Calculated properties

| compound | symmetry | theory | remark | ΔE_f [eV/atom] |
|---|---|---|---|---|
| TaNb2W3 | Amm2 | r²SCAN | - | -0.07 |
| Sr2BN2I | R-3m | PET-OMat-S (machine-learned potential) | - | -1.37 |
| FeRhCoSi | F-43m | HSE | - | -0.69 |
| Tl2Na2TiTe4 | C222 | AM05 | doubtful: it includes the strain energy of another functional's geometry | -0.52 |
| HgGa4P4Se | R3m | PBEsol+D3(BJ) | doubtful: it includes the strain energy of another functional's geometry | -0.30 |
| InGa3P4 | Amm2 | MS-B86bl | doubtful: it includes the strain energy of another functional's geometry | -0.33 |
| La2PdCu | Fm-3m | r²SCAN | - | -0.44 |
| Hf2TaRu | P4/mmm | HSE | doubtful: it includes the strain energy of another functional's geometry | -0.40 |